Computed values

Within HSE, O substituting for F in elpasolite-type K2LiFeF6 (Fm-3m) (1 in 24) is found to have a calculated widest gap near the Fermi level of 3.928 eV, a calculated gap between filled and empty levels of 3.928 eV, a net spin moment of the cell of 19 μB and a largest spin moment on one atom of 4.258 μB.
Within DD-RSH-CAM, Pd at the Ag position (Pd_Ag) (site 4 of 4) in CdAg₄Ge₂S₇ (Cc) (1/8 substitution) is found to have a calculated widest gap near the Fermi level of 2.186 eV, a calculated gap between filled and empty levels of 2.186 eV, a net spin moment of the cell of 1 μB and a largest spin moment on one atom of 0.670 μB.
Within GGA-PBEsol, cesium tribromide (CsBr₃) (Pnma) is found to have a calculated widest gap near the Fermi level of 2.201 eV and a calculated gap between filled and empty levels of 2.201 eV.
CuC2N3 (Cmcm) was studied in GW (G₀W₀@r2SCAN), where its calculated widest gap near the Fermi level equals 3.424 eV and its calculated gap between filled and empty levels equals 3.424 eV.
Within TPSSh, Al at the Ge position (Al_Ge) (site 1 of 5) in Sn₂Ge₆Se₇Te (Cm) (1/12 substitution) is found to have a calculated widest gap near the Fermi level of 0.345 eV, a calculated gap between filled and empty levels of 0.345 eV, a net spin moment of the cell of 1 μB and a largest spin moment on one atom of 0.155 μB.
Within MS0, Se at the S position (Se_S) (site 6 of 6) in Sn₂Pb₃MgS₆ (P3m1) (1/18 substitution) (remark: doubtful: the cells may differ in a second way, such as a distortion that only some of them made, so their differences needn't come from the stated change) is found to have a calculated widest gap near the Fermi level of 0.601 eV and a calculated gap between filled and empty levels of 0.601 eV.
When undoped SiSe2 (phase not stated) is measured, the band gap is 2.4 eV. Within r2SCAN+rVV10, Bi at the Si position (Bi_Si) (site 1 of 2) in silicon diselenide (SiSe₂) (P2₁/c) (1/8 substitution) is found to have a calculated widest gap near the Fermi level of 1.264 eV and a calculated gap between filled and empty levels of 0.000 eV.
B at the Ga position (B_Ga) in Al₂GaIn₃N₆ (R3) (1/4 substitution) was studied in TASK, where its calculated widest gap near the Fermi level equals 1.769 eV and its calculated gap between filled and empty levels equals 1.769 eV.
Si₃CGe₂ (C222₁) was studied in optB86b-vdW, where its calculated widest gap near the Fermi level equals 0.318 eV and its calculated gap between filled and empty levels equals 0.318 eV.
As measured, undoped SnS2 (hexagonal, P-3m1) has a band gap of 2.22 eV (300 K). Cr at the Sn position (Cr_Sn) in 2H-tin disulfide (P-3m1) (1/9 substitution) was studied in HSE, where its calculated widest gap near the Fermi level equals 1.437 eV, its calculated gap between filled and empty levels equals 0.086 eV and its largest spin moment on one atom equals 3.007 μB.
Within B1WC, Zn₆CdS₇ (R3m) is found to have a calculated widest gap near the Fermi level of 2.649 eV and a calculated gap between filled and empty levels of 2.649 eV.
Within HISS, P at the C position (P_C) (site 6 of 8) in TiSi₇C₈ (Cm) (1/16 substitution) is found to have a calculated widest gap near the Fermi level of 1.416 eV, a calculated gap between filled and empty levels of 0.878 eV, a net spin moment of the cell of 1 μB and a largest spin moment on one atom of 0.461 μB.
SnZr₃O₈ (P-43m) was studied in DD-r2SCANH, where its calculated widest gap near the Fermi level equals 6.434 eV and its calculated gap between filled and empty levels equals 6.434 eV.
Within GGA-PBEsol, a neutral vacancy on the Zr sublattice (V_Zr) (site 2 of 2) in a sheet of Zr₂HfS₃Se₃ (27-atom simulation cell) is found to have a calculated widest gap near the Fermi level of 1.208 eV and a calculated gap between filled and empty levels of 1.208 eV.
In experiments on undoped CuYO2 (phase not stated), the optical gap is 3.5 eV. Within r2SCAN+rVV10, Si at the O position (Si_O) in delafossite CuYO₂ (R-3m) (with 12.5% silicon) (remark: doubtful) is found to have a calculated widest gap near the Fermi level of 0.493 eV.
Sb at the Bi position (Sb_Bi) (3-fold site) in TiBi₂CaO₆ (R3) (1/6 substitution) was studied in r2SCAN+rVV10, where its calculated widest gap near the Fermi level equals 3.161 eV and its calculated gap between filled and empty levels equals 3.161 eV.